Calculated properties

- tetragonal HfIrLuZn (P4/nmm): r2SCAN K$_{0}$ 129 GPa
- trigonal GeHf$_{2}$O$_{2}$ (P$\bar{3}$m1): r2SCAN K$_{0}$ 179 GPa
- dolomite-type B$_{2}$MgO$_{6}$Sn: r2SCAN+rVV10 K$_{0}$ 159 GPa
- MnP-type zirconium monotelluride: PBE K$_{0}$ 88 GPa
- rhombohedral CaF$_{6}$Ni (R$\bar{3}$): r2SCAN K$_{0}$ 61 GPa
- orthorhombic Ca$_{2}$HgPt$_{2}$ (Immm): r2SCAN K$_{0}$ 83 GPa
- SmN (Fm-3m): PBE K$_{0}$ 147 GPa
- tetragonal Ag$_{2}$EuSi$_{2}$ (I4/mmm): r2SCAN K$_{0}$ 85 GPa
- TlCuRe2O8 (P-3m1): r2SCAN+rVV10 K$_{0}$ 40 GPa
- A15 GeMo$_{3}$: r2SCAN K$_{0}$ 253 GPa
- rhombohedral mercuric silicofluoride (HgSiF$_{6}$) (R$\bar{3}$): r2SCAN+rVV10 K$_{0}$ 43 GPa
- orthorhombic BiIrSe (Pmn2$_{1}$): r2SCAN K$_{0}$ 121 GPa
- Cs3RhF6 (Fm-3m): r2SCAN K$_{0}$ 36 GPa
- tetragonal Au$_{2}$KSe$_{4}$Tl (P4/m): r2SCAN+rVV10 K$_{0}$ 31 GPa
- hexagonal GdN$_{2}$Ta (P6$_{3}$/mmc): PBE K$_{0}$ 237 GPa
- orthorhombic CuK$_{2}$NbSe$_{4}$ (Fddd): r2SCAN+rVV10 K$_{0}$ 23 GPa
- MnWO3F3 (P1): r2SCAN+U K$_{0}$ 31 GPa
- hexagonal OsS$_{6}$Ta$_{3}$ (P6$_{3}$22): r2SCAN K$_{0}$ 131 GPa
- Heusler Fe$_{2}$GaV: r2SCAN K$_{0}$ 159 GPa
- tetragonal GeRbTe$_{4}$Tl (I$\bar{4}$): r2SCAN+rVV10 K$_{0}$ 13 GPa
- orthorhombic B$_{2}$V$_{2}$Zr (Cmmm): PBE K$_{0}$ 183 GPa
- CsGa27Ge25Te26 (P3): r2SCAN+rVV10 K$_{0}$ 15 GPa
- trigonal F$_{2}$NaO$_{6}$Tl$_{3}$V$_{2}$ (P$\bar{3}$m1): r2SCAN+rVV10 K$_{0}$ 40 GPa
- tetragonal Ge$_{2}$Pd$_{2}$Rb (I4/mmm): r2SCAN K$_{0}$ 30 GPa